Crystal  Method  d$_{min}$ (film–substrate) [Å]  Interface dipole barrier [eV]
LaPd$_{3}$(111) [Pm$\bar{3}$m] on top of Ba$_{2}$TiSi$_{2}$O$_{8}$(100) [P4bm]  r²SCAN+rVV10  2.31  0.71